First-principles data

An ordered monolayer of the amine C18H39N (R-NH2 → RNH2*, R = octadecyl) on adsorbate-free Rh(111) surface (4.02 molecules per nm², 1 per cell) was studied in r2SCAN+rVV10 on rev-vdW-DF2 geometries (remark: this kind of calculation missed its lab check; such changes were mostly too negative), where its work-function modification Δϕ due to the coating equals -2.90 eV. Within BEEF-vdW on rev-vdW-DF2 geometries, an ordered monolayer of the phosphonic acid C6H7O3P (R-PO(OH)2 → RPO3* + H2, R = phenyl) on adsorbate-free Ni(111) surface (4.81 molecules per nm², 2 per cell) (remark: this kind of calculation missed its lab check; such changes were mostly too negative) is found to have a work-function modification Δϕ due to the coating of -1.13 eV. An ordered monolayer of the phosphonic acid C11H25O3P (R-PO(OH)2 → RPO3H* + H*, R = undecyl, H* on a surface anion) on bare SnO2(110) in the rutile structure (3.11 molecules per nm², 2 per cell) was studied in rev-vdW-DF2 (remark: this kind of calculation missed its lab check; sensitive to the slab's thickness; such changes were mostly too negative; a proton has passed between the heads, so the equation gives their average form), where its change in work function after coating, taken as the vacuum-level step with band bending neglected equals -1.34 eV. An ordered monolayer of the phosphonic acid C8H19O3P (R-PO(OH)2 → RPO3H* + ½ H2, R = octyl) on adsorbate-free Nb(110) surface (3.72 molecules per nm², 2 per cell) was studied in rev-vdW-DF2 (remark: this kind of calculation missed its lab check; such changes were mostly too negative), where its work-function modification Δϕ due to the coating equals -2.00 eV. An ordered monolayer of the carboxylic acid C7H6O2 (R-COOH → RCOO* + ½ H2, R = phenyl) on adsorbate-free Cu(110) surface (3.72 molecules per nm², 1 per cell) was studied in optB88-vdW on rev-vdW-DF2 geometries (remark: this kind of calculation missed its lab check; such changes were mostly too negative; noisy by about 0.05 eV; a thicker slab binds a little more weakly), where its work-function modification Δϕ due to the coating equals -0.49 eV. An ordered monolayer of C6H6O (R-OH → RO* + H*, R = phenyl, H* on a surface anion) on bare anatase TiO2(101) (5.17 molecules per nm², 2 per cell) was studied in BEEF-vdW on rev-vdW-DF2 geometries (remark: this kind of calculation missed its lab check; such changes were mostly too negative), where its change in work function after coating, taken as the vacuum-level step with band bending neglected equals -1.59 eV. Within rev-vdW-DF2, an ordered monolayer of the phosphonic acid C7H9O3P (R-PO(OH)2 → RPO3H* + ½ H2, R = benzyl) on adsorbate-free Co(0001) surface (3.17 molecules per nm², 1 per cell) (remark: this kind of calculation missed its lab check; such changes were mostly too negative) is found to have a work-function modification Δϕ due to the coating of -1.80 eV. Within BEEF-vdW on rev-vdW-DF2 geometries, an ordered monolayer of the phosphonic acid C6H2F5O3P (R-PO(OH)2 → RPO3H* + ½ H2, R = pentafluorophenyl) on adsorbate-free Pt(111) surface (3.75 molecules per nm², 2 per cell) (remark: this kind of calculation missed its lab check; such changes were mostly too negative; includes a rearrangement of the surface) is found to have a work-function modification Δϕ due to the coating of -0.25 eV.